DFT results

Q: What does r2SCAN meta-GGA give for LaTiSb2 (space group P4/nmm)?
A: The density of states within about 0.2 eV of the Fermi energy is 0.722 states/eV per atom.

Task: estimate the HSE06 hybrid DFT result for the (010) surface of V2TaNbO8 (space group Immm) (9.8 Å film) (remark: doubtful: the run may have ended in a false, metastable or unconverged electronic or spin state).
Answer: density of states within about 0.2 eV of the Fermi energy 0.074 states/eV per atom and spin polarization near the Fermi level 99.96 %